1. TaNb₂Mo₂W₆ [Cm]: HSE volume 16.2 Å³/atom
2. AlCu₇ [P6̄m2]: r²SCAN volume 11.8 Å³/atom